{"compound": "BaSrMgH6", "space_group": "P3m1, trigonal", "method": "RPA@r2SCAN", "mixing enthalpy with respect to P-3m1 Ba2MgH6 and P-3m1 Sr2MgH6 [meV/atom]": 11.65}